Simulation summary

## ilmenite-type NiTiO3
HSE06+D3 results
remark: D3 may have made this false; of the electrons alone, at long wavelengths
refractive index n: 2.26
double refraction: 0.145

## lime (CaO)
r²SCAN+D3 results
remark: of the electrons alone, at long wavelengths
refractive index n: 1.88
double refraction: 0.000
expt.: refractive index = 1.84 (lime, average index)

## monoclinic B4C in No. 8
revPBE+D3 results
remark: of the electrons alone, at long wavelengths
refractive index n: 2.66
double refraction: 0.0373
expt.: B4C (trigonal, R-3m): refractive index = 3.231 (at 589 nm)

## kotoite (Mg3(BO3)2)
PBEsol results
remark: of the electrons alone, at long wavelengths
refractive index n: 1.71
double refraction: 0.0211
expt.: refractive index = 1.6537 (orthorhombic, at 589 nm, middle principal value)

## KI in Fm-3m, on the r2SCAN+rVV10 structure
r2SCAN results
remark: of the electrons alone, at long wavelengths
refractive index n: 1.67
double refraction: 0.000
expt.: refractive index = 1.673 (average index)

## α-Bi2O2(SeO3)
PBE+D3 results
remark: of the electrons alone, at long wavelengths
refractive index n: 2.28
double refraction: 0.132

## B1 CaS, using the r²SCAN-relaxed structure
HSE06 results
remark: on the structure from r²SCAN, of the electrons alone, at long wavelengths
refractive index n: 2.11
double refraction: 0.000

## spinel CdCr2O4 in Fd-3m, on the r2SCAN+D4 structure
HSE06 results
remark: on the structure from r²SCAN+D4, of the electrons alone, at long wavelengths
refractive index n: 2.11
double refraction: 0.000

## rock-salt PbTe in No. 225, geometry: r2SCAN-rVV10
r²SCAN+rVV10 with independent particles and HSE06's gap results
remark: at long wavelengths
refractive index n: 4.70
double refraction: 0.000
expt.: refractive index = 5.5 (at 10600 nm, 298 K)

## Sr(N3)2 in Fddd
PBE+D3 results
remark: of the electrons alone, at long wavelengths
refractive index n: 1.72
double refraction: 0.396

## monazite LaPO4, geometry optimized at the r²SCAN-D4 level
r2SCAN results
remark: of the electrons alone, at long wavelengths
refractive index n: 1.83
double refraction: 0.0576
expt.: refractive index = 1.785 (monazite, at 589 nm, least principal value)

## beryl (Be3Al2Si6O18), using the r²SCAN-relaxed structure
r²SCAN with independent particles and G0W0's gap, at 589 nm results
refractive index n: 1.50
double refraction: 0.00269
expt.: refractive index = 1.57 (beryl, mean of principal indices), size of the birefringence = 0.006 (beryl, single crystal, at 589 nm)

## monoclinic Ca4GdO(BO3)3 in No. 8
PBE results
remark: of the electrons alone, at long wavelengths
refractive index n: 1.80
double refraction: 0.0355
expt.: size of the birefringence = 0.035 (single crystal, at 532 nm)

## paraelectric SbSI in No. 62
HSE06 results
remark: of the electrons alone, at long wavelengths
refractive index n: 2.70
double refraction: 0.997
expt.: SbSI (phase not stated): refractive index = 2.7 (least principal value)

## LiGdF4 in I41/a
revPBE+D3 results
remark: of the electrons alone, at long wavelengths
refractive index n: 1.55
double refraction: 0.0462

## zinc-blende InP in No. 216
r²SCANh results
remark: of the electrons alone, at long wavelengths
refractive index n: 3.02
double refraction: 0.000
expt.: refractive index = 3.4 (zincblende, 300 K)

## monoclinic CaV2O6 in No. 12
PBE0 results
remark: it relaxed far from the starting structure; of the electrons alone, at long wavelengths
refractive index n: 1.81
double refraction: 0.177

## monoclinic Ca4PrO(BO3)3 in No. 8, geometry: r2SCAN-rVV10
r2SCAN results
remark: of the electrons alone, at long wavelengths
refractive index n: 1.75
double refraction: 0.0328

## Bi2O2Se in I4/mmm, on the r2SCAN structure
r²SCAN with independent particles and G0W0's gap, at long wavelengths results
refractive index n: 3.19
double refraction: 0.328

## tetragonal NH6AsO4 in No. 122
BLYP results
remark: of the electrons alone, at long wavelengths
refractive index n: 1.57
double refraction: 0.0870
expt.: refractive index = 1.576 (at 589.3 nm, in the basal plane)

## monoclinic HgSb4S8 in No. 15, geometry optimized at the r²SCAN-D4 level
r2SCAN results
remark: of the electrons alone, at long wavelengths
refractive index n: 3.15
double refraction: 0.626

## rock-salt SrO, using the r²SCAN-relaxed structure
r²SCAN with independent particles and r²SCAN's gap, at 589 nm results
refractive index n: 1.94
double refraction: 0.000
expt.: refractive index = 1.871 (at 589 nm)

## fluorite-type SrCl2 in No. 225
revPBE+D3 results
remark: of the electrons alone, at long wavelengths
refractive index n: 1.70
double refraction: 0.000
expt.: refractive index = 1.6

## tetragonal Sr2CuO2Br2 in No. 139, geometry: r2SCAN-rVV10
HSE06 results
remark: on the structure from r²SCAN+rVV10, of the electrons alone, at long wavelengths
refractive index n: 1.99
double refraction: 0.122

## rock-salt BaSe in Fm-3m
PBEsol results
remark: of the electrons alone, at long wavelengths
refractive index n: 2.34
double refraction: 0.000
expt.: refractive index = 2.268 (B1, at 589 nm)

## rutile SnO2, using the r²SCAN-relaxed structure
r²SCAN with independent particles and HSE06's gap, at long wavelengths results
refractive index n: 1.94
double refraction: 0.0787
expt.: refractive index = 2 (rutile, approximate), size of the birefringence = 0.096 (cassiterite (tetragonal))

## rock-salt CaSe, geometry: r2SCAN-rVV10
r²SCAN+rVV10 with independent particles and HSE06's gap, at 589 nm results
refractive index n: 2.34
double refraction: 0.000
expt.: refractive index = 2.274 (B1, at 589 nm)

## cubic NaClO3
HSEsol results
remark: of the electrons alone, at long wavelengths
refractive index n: 1.50
double refraction: 0.000
expt.: refractive index = 1.515

## Er-211 (BaEr2CuO5), using the r²SCAN-relaxed structure
PBEsol+U results
remark: on the structure from r²SCAN, of the electrons alone, at long wavelengths
refractive index n: 2.27
double refraction: 0.173

## rutile (TiO2), using the r²SCAN-relaxed structure
r²SCAN with independent particles and r²SCAN's gap, at long wavelengths results
refractive index n: 2.65
double refraction: 0.211
expt.: refractive index = 2.8 (rutile, powder, filler pigment), size of the birefringence = 0.287 (rutile, at 589 nm)

## m-GaTe
B3LYP results
remark: it relaxed far from the starting structure; of the electrons alone, at long wavelengths
refractive index n: 2.23
double refraction: 0.952

## monoclinic Nd2Ti2O7 in No. 4
PBE results
remark: of the electrons alone, at long wavelengths
refractive index n: 2.33
double refraction: 0.126